First-principles data

| Crystal | Symmetry | Theory | Unscreened plasma energy of free electrons [eV] | Least unscreened plasma energy over polarisations [eV] | Lowest plasmon [eV] | Sunlight absorbed by an opaque piece [%] | Daylight through a 10 nm film [%] | Width of hyperbolic range [eV] |
|---|---|---|---|---|---|---|---|---|
| Al5NiLa | P4/mmm, tetragonal | DFT (r2SCAN) | 5.03 | 3.54 | 14.91 | 41 | 16 | 0.00 |
| Sn6Rh4Ca | I-42m, tetragonal | DFT (r2SCAN) | 2.93 | 2.04 | 14.46 | 52 | 19 | 0.00 |